| Crystal | Symmetry | Case | Theory | Remark | Result |
|---|---|---|---|---|---|
| Ti₂AlC | P6₃/mmc | vacancy-assisted silicon migration, substitutional on the Al site, paired with V_Al | optB86b-vdW on r²SCAN geometries | the same calculation in r2SCAN missed its lab check | activation energy of diffusion at a fixed vacancy concentration 0.75 eV |
| Ru(0001) (clean surface) | - | Cl atom (bonded to Mo, and to Ru of the surface; one of 2 alike) of intact adsorbed MoCl5, adsorbed at a surface density of 0.99 × 10¹⁴ per cm² | RPBE ΔSCF on r²SCAN+rVV10 geometries | its lab check passed, but had no case like this | Cl 2p3/2 BE (vs. E_F, one-point calibration to experiment) 198.69 eV |
| isolated Sn⁰–Tl⁰ atom pair | - | lowest-energy state found, with respect to the isolated atoms | scalar-relativistic PBE0 | not checked against measurements | interatomic potential energy U(r) at r = 0.4 Å 8770.3 eV; interatomic potential energy U(r) at r = 0.45 Å 6139.6 eV; interatomic potential energy U(r) at r = 0.5 Å 4452.7 eV; interatomic potential energy U(r) at r = 0.6 Å 2508.8 eV; interatomic potential energy U(r) at r = 0.7 Å 1455.9 eV; interatomic potential energy U(r) at r = 0.8 Å 871.8 eV |
| β-Si3N4(0001) with 6.0 NH2 and 6.0 NH per nm² | - | etch step (*N)2(*NH)Si(NH2) + H2O(g) → (*N)(*NH)Si(NH2)(OH) + *NH (H2O breaking the Si-N back bond (to *N)), 1.50 nm² cell | transition-state theory on RPBE//r²SCAN+rVV10 | r2SCAN+rVV10 missed its lab check on barriers; the saddle may be that of another motion | log10 of the rate of passing over the activation barrier in s⁻¹ per available site, gas reactant at 1 Torr, 25 °C -38.4; log10 of the rate of passing over the activation barrier in s⁻¹ per available site, gas reactant at 1 Torr, 250 °C -21.4; log10 of the rate of passing over the activation barrier in s⁻¹ per available site, gas reactant at 1 Torr, 600 °C -12.3; log10(k/s⁻¹) from the adsorbed state at 25 °C -30.1 |
| monoclinic ZrO₂ | - | silicon–carbon complex (Si_Zr–C_O), charge -2, on the O site with 4 Zr at 2.15 to 2.27 Å, atom: Si with 3 O at 1.67 to 1.71 Å and 1 C at 1.81 Å, part of the defect | r2SCAN | - | ground-state Bader charge of Si 2.99 e |
| amorphous InGaZnO₄ quenched at 270 K/ps | - | O atom (bonded to 2 Ga; 2.62 Å from the defect) at interstitial H (charge +1; as a hydroxyl; nearest metals Zn at 2.5 Å, In at 2.8 Å, In at 2.8 Å, Ga at 3.0 Å and In at 3.1 Å) | HSE06 on r²SCAN geometries | such values missed their lab check; a learned potential made the glass | C_Q (e²qQ/h) of ¹⁷O 5.00 MHz |
| CpH adsorbed on bare Mo(110) | - | associative (non-dissociative) adsorption at 0.89 nm⁻² | r²SCAN+rVV10 | - | shortest bond from adsorbate C to surface Mo 2.24 Å; maximum adsorption-induced C–C bond length change 0.116 Å; largest change in carbon-hydrogen bond length on adsorption 0.026 Å |
| O at the Σ3(111)[11̄0] coherent twin boundary in fcc Cu | - | interstitial solute, areal density 3.01 nm⁻² | r²SCAN + Landauer transport | this method missed its lab check on pure metals' clean boundaries | additional specific resistance due to the solute 0.401 fΩ m²; areal resistance 0.427 fΩ m²; mean electron reflection probability 32.3 %; G/A (Landauer) 0.7553 ×10¹⁵ S/m² |
| YAG (Y₃Al₅O₁₂) | Ia3̄d | substitutional magnesium on the aluminum site, Wyckoff 16a site with 6 O neighbours, mean distance 1.92 Å, chemical potentials set to the elemental phases | rev-vdW-DF2 with HSE06 band edges | not checked against measurements | energy of defect formation with the Fermi level at the gap centre 1.82 eV; favoured charge state with the Fermi energy at the middle of the band gap -1 e |
| gas-phase reaction InEt2(hmds) + HF → InEtF(hmds) + C2H6 | - | hmds: bis(trimethylsilyl)amido | transition-state theory on r²SCAN-D4//PBE0-D3(BJ) | not checked against measurements; the barrier from the reactants' complex may be much higher | log10 of the pseudo-first-order rate constant in s⁻¹ at 100 Pa of co-reactant and 200 °C 2.5; log10 of the pseudo-first-order rate constant in s⁻¹ at 100 Pa of co-reactant and 300 °C 2.5; log10 of the pseudo-first-order rate constant in s⁻¹ at 100 Pa of co-reactant and 400 °C 2.5 |
| Ta | Im3̄m | randomly located oxygen interstitial defects (O_i), defect-to-lattice-site ratio 6.0:100 | PBEsol | - | root mean square deviation (RMSD) of atomic positions from the lattice sites 0.15 Å; largest principal strain against the perfect crystal at equal volume (in any cell, uncertain by up to 2 points) 0.7 %; average CN (interstitial–Ta) 6 |
| amorphous In-Ga-Zn-O (In:Ga:Zn = 4:1:1) | - | O atom (bonded to 2 In and 1 Ga; to 2 In, 1 Ga and 1 Zn without the defect; 3.39 Å from the defect) at an O vacancy holding one H (charge +1; as H on metal; the missing O was bonded to 3 In and 1 Ga; nearest metals In at 2.2 Å, In at 2.3 Å, Zn at 2.8 Å, In at 2.8 Å and Ga at 3.3 Å) | r2SCAN | such values missed their lab check; a learned potential made the glass | C_Q (e²qQ/h) of ¹⁷O 4.12 MHz; EFG asymmetry parameter η 0.16 |
| gaseous [InH2(OiPr)]2 | - | - | PBE0-D3(BJ) | - | r(In-H) between the central atom and the ligand 1.717 Å; r(In-O) between the central atom and the ligand 2.157 Å; IAO net atomic charge on the central indium atom 0.77 e; Q_Bader of the central In 1.39 e; interatomic distance between the two central atoms 3.344 Å |
| amorphous TiO2 with 4.1 OH per nm² | - | MoO2Cl2 adsorbed on a full inhibitor layer of bis(dimethylamino)dimethylsilane (bound by SiMe2(NMe2)2 + H* → SiC4H12N* + C2H7N; 2.0 per nm²), 1.46 nm² cell | transition-state theory on r²SCAN+rVV10 | not checked against measurements; one patch of a glass that a learned potential made; with estimated vibrations | Arrhenius activation energy for molecular desorption (400 °C) 1.19 eV; log10 of the prefactor of molecular desorption in s⁻¹ at 400 °C 17.2; log10(k_des/s⁻¹) for molecular desorption at 250 °C 5.6; log10(k_des/s⁻¹) for molecular desorption at 400 °C 8.2; log10(k_des/s⁻¹) for molecular desorption at 550 °C 9.8 |
| a-SiO₂ with a surface OH coverage of 4.1 per nm² | - | reaction [C2H3O2]* + Ru(chd)(CO)3 → [C2H3O2]Ru(chd)(CO)2* + CO (Ru(chd)(CO)3 = tricarbonyl(1,3-cyclohexadiene)ruthenium) at a full inhibitor layer of acetic acid (bound by AcOH + OH* → C2H3O2* + H2O; 3.4 per nm²), less one molecule per cell,, 1.45 nm² supercell, gas pressure 10 Pa | transition-state theory on optB88-vdW//r²SCAN+rVV10 | not checked against measurements; from a constrained structure, not a true saddle; one patch of a glass that a learned potential made; the slab has a lower form; with estimated vibrations | base-10 logarithm of the per-site net rate in s⁻¹ at 150 °C, assuming no competing reactions -10.9; base-10 logarithm of the per-site net rate in s⁻¹ at 250 °C, assuming no competing reactions -8.8; base-10 logarithm of the per-site net rate in s⁻¹ at 350 °C, assuming no competing reactions -7.4 |
| GaSb | F4̄3m | (110) APB with an in-plane rigid-body translation, after a lateral shift from the ideal structure | r2SCAN | - | expansion normal to the fault plane 0.39 Å |
| a-Al₂O₃ with a surface OH coverage of 7.2 per nm² | - | reaction O-H* + Si3H8 → O-SiH(SiH3)2* + H2, 1.11 nm² supercell, gas pressure 10 Pa | transition-state theory on ωB97M-V//r²SCAN+rVV10 | not checked against measurements; one patch of a glass that a learned potential made; other bonds change too; the slab has a lower form | k_B T² d ln k_des/dT for the gaseous product at 250 °C 0.04 eV; log10 of the first-order rate constant for desorption of the gaseous product in s⁻¹ at 250 °C 12.8 |
| W((CH3)3CN)2(N(CH3)2)2 adsorbed on W(110) | - | - | rev-vdW-DF2 | - | shortest bond between an W atom of the adsorbate and an W atom of the surface 2.67 Å; shortest N–W bond length between adsorbate and surface 1.98 Å; longest intra-adsorbate C-C bond length 1.54 Å; d_max(W-N) within the adsorbate 2.47 Å; d_max(C-N) within the adsorbate 1.49 Å |
| wurtzite-structure AlN containing 12.5 at.% indium and 12.5 at.% gadolinium relative to total cations | - | unstressed single-domain crystal, disorder represented by a single Al₃₆In₆Gd₆N₄₈ quasirandom cell | r²SCAN+rVV10 | not checked against measurements | C11 308 GPa; C12 132 GPa; C13 114 GPa; C33 296 GPa; C44 88 GPa |
| ScAl7N8 | Cm | Si on Sc's site, an ordered alloy | DD-RSH-CAM | this method missed its lab check on levels | zero-phonon line for hole capture in charge state 0 5.85 eV; relaxation energy for hole capture in charge state 0 1.05 eV; mean phonon energy ħω for hole capture at q = 0 74 meV; lower limit on the Huang–Rhys factor for hole capture by a center of charge 0 14.1; classical activation barrier to radiationless hole capture at a centre of charge 0 5.48 eV; emission peak energy for radiative hole capture in charge state 0 4.80 eV |
| NiSi | Pnma | MnP structure with b < a < c, sheared on the (100) plane in the [010] direction, remaining stresses relaxed to zero | r2SCAN | - | d_min(Ni–Si) at peak stress (neighbor pairs of the unstrained lattice) 2.26 Å; maximum Ni–Si bond length at peak stress (bonds as defined in the unstrained crystal) 2.58 Å; shortest interatomic distance d(Ni–Ni) at the highest stress for pairs that were neighbours before straining 2.66 Å; length of the longest original Ni–Ni bond at the stress maximum 2.72 Å; shortest interatomic distance d(Si–Si) at the highest stress for pairs that were neighbours before straining 2.53 Å; length of the longest original Si–Si bond at the stress maximum 2.72 Å |
| tetragonal (P42/nmc) ZrO2 with Ce on 25% of the cation sites | - | stress-free, one quasi-random Zr24Ce8O64 cell | r2SCAN | the same calculation in r2SCAN+rVV10 missed its lab check; the polar phase is strongly distorted | energy referenced to the polar Pca21 structure -10.1 meV per formula unit |
| interstitial H defect in the near-interface region of a SiO₂/4H-SiC(11̄00) stack | - | within amorphous SiO₂, 1.8 Å off interface 1, attached to 1 O in charge state q = +1, to 1 O in charge state q = -1 | HSE06 | one site in one model; the H stays a proton, with its electrons on the stack's own atoms; this method missed its lab check | vertical 0 → -1 trap level referenced to the VBM of 4H-SiC 2.82 eV; ionic relaxation energy in charge state -1 after a vertical transition from charge state 0 1.20 eV; vertical -1 → 0 trap level referenced to the VBM of 4H-SiC 0.90 eV; ionic relaxation energy in charge state 0 after a vertical transition from charge state -1 0.71 eV; ΔQ = (Σ m_i ΔR_i²)^½ between charge states 0 and -1 2.5 amu^½ Å |
| amorphous In-Ga-Zn-O (In:Ga:Zn = 2:3:1) | - | O atom (neighbours Ga at 1.83 Å (which has 3 O), Ga at 1.88 Å (5 O), In at 2.13 Å (5 O); 3.09 Å from the defect) at an O vacancy (charge +1; the missing O was bonded to 2 Ga and 1 Zn; nearest metals Ga at 1.8 Å, Zn at 2.0 Å, In at 2.5 Å, Ga at 3.0 Å and Zn at 3.2 Å) | r2SCAN | a learned potential made the glass; it may ionize in a larger cell; this form is never the stable one in HSE06 | site-projected s spin magnetisation (PAW sphere) 0.007 electrons; p component of the local spin magnetization in the PAW sphere 0.031 electrons |